DFT results

- tetragonal NbRh6Sn [No. 123]: r2SCAN Drude plasma frequency 4.53 eV, Fermi-surface rms average of v_F 4.75 ×10⁵ m/s, ρ_0λ product 12.1 ×10⁻¹⁶ Ω m², smallest intraband plasma frequency 3.76 eV, largest principal plasma frequency 4.87 eV, ρ × λ (best axis) 10.4 ×10⁻¹⁶ Ω m²
- Ba2CaV2O8 [R-3m]: r2SCAN elastic constant C11 118 GPa, elastic constant C12 52.7 GPa, elastic constant C13 62.6 GPa, elastic constant C33 179 GPa, elastic constant C44 25.5 GPa, elastic constant C14 -0.3 GPa
- trigonal Br6CsNpSr [No. 163]: r2SCAN+U mean Cs Bader volume 41.5 Å3, mean Sr Bader volume 19.8 Å3, mean Np Bader volume 22.5 Å3, mean Br Bader volume 45.2 Å3
- Ba4MgU3O12 [C2/m]: HSE06 theoretical band gap 1.8 eV
- Tb2RuGe2 [C2/m]: r2SCAN absorptive part of the interband relative permittivity at 0.5 eV 30, absorptive part of the interband relative permittivity at 0.75 eV 33, absorptive part of the interband relative permittivity at 1 eV 26, absorptive part of the interband relative permittivity at 1.25 eV 22, absorptive part of the interband relative permittivity at 1.5 eV 20, absorptive part of the interband relative permittivity at 2 eV 16
- orthorhombic Se2Si2Y5 [No. 64]: r2SCAN V_zz(Si) 2.86 ×10²¹ V/m², quadrupole asymmetry parameter for silicon 0.23, V_zz(Se) 1.37 ×10²¹ V/m², quadrupole asymmetry parameter for selenium 0.10
- tetragonal Co2Ge2Sc [No. 139]: r2SCAN reflection dip wavelength λ_dip 560 nm, reflectivity at the dip 40 %
- monoclinic AuCuSn2Y2 [No. 6]: r2SCAN Cu–Sn nearest-neighbor distance 2.75 Å, Y–Cu nearest-neighbor distance 2.80 Å, Au–Sn nearest-neighbor distance 2.85 Å
- monoclinic AgCsS3Zr [No. 11]: r2SCAN+rVV10 mean Cs Bader volume 35.7 Å3, mean Ag Bader volume 18.5 Å3, mean Zr Bader volume 12.6 Å3, mean S Bader volume 28.7 Å3
- orthorhombic Ag4Al9La11 [No. 65]: r2SCAN mean La Bader volume 24.9 Å3, mean Ag Bader volume 26.2 Å3, mean Al Bader volume 29.1 Å3
- triclinic Ba2O8OsPa [No. 2]: r2SCAN antiferromagnetic-to-paramagnetic transition temperature 24 K, molecular-field ordering temperature 90 K, T_CW -90 K, magnon bandwidth 47 meV, spin-wave velocity along the fastest direction 46 km s⁻¹, lowest magnon velocity 3.9 km s⁻¹
- orthorhombic CuFe5Ni6 [No. 65]: r2SCAN V_zz(Cu) 0.40 ×10²¹ V/m², quadrupole asymmetry parameter for copper 0.25, Cu quadrupolar coupling magnitude 2.15 MHz, Cu NQR frequency ν_NQR (highest line) 1.09 MHz